## amorphous InGaZnO4 of low density (5.53 g/cm³), O atom (bonded to 1 In, 1 Ga and 1 Zn; 3.83 Å from the defect) at interstitial H (charge -1; as a hydroxyl; nearest metals Ga at 2.6 Å, Ga at 2.7 Å, Zn at 2.8 Å, In at 2.9 Å and In at 3.0 Å)
HSE06 on r2SCAN geometries results
remark: such values missed their lab check; a learned potential made the glass; metals trap two of the electrons, and in HSE06 such forms are almost never as stable as charge +1; includes a lasting rearrangement of the glass
nuclear quadrupole coupling constant C_Q of ¹⁷O: 5.10 MHz